crystal; symmetry; case; theory; remark; isotropic ²⁹Si hyperfine coupling a [MHz]; axial ²⁹Si hyperfine coupling b (A∥ = a + 2b) [MHz]
diamond cubic Si; Fd-3m; defect pair of a substitutional gallium atom and a substitutional boron atom, charge -1, spin 1/2, about C3v symmetry, nucleus: Si with 1 B at 2.05 Å and 3 Si at 2.39 to 2.40 Å, 2.05 Å from the atom with the most spin, mean of 3 alike; PBEsol on HSE06 geometries; "probably depends on the cell's size; rough, as it's sensitive to the k-mesh; the isotropic part lacks core polarization"; 4.26; -1.39
4H-SiC; P63mc; N on C's site next to O on C's site, 4H polytype, charge 0, spin 1/2, on the hexagonal site of C and the quasi-cubic site of C, about Cs symmetry, nucleus: Si with 2 C at 1.87 Å and 1 Si at 2.47 Å, with the most spin; r²SCAN on HSE06 geometries; "this charge is never the stable one; the isotropic part lacks core polarization"; -719; -59.0
β-Si3N4; P63/m; interstitial Fe, charge 0, spin 1, about S6 symmetry, nucleus: Si with 4 N at 1.73 to 1.75 Å, 2.77 Å from the atom with the most spin, mean of 6 alike; HSE06; the isotropic part lacks core polarization; 1.57; -0.47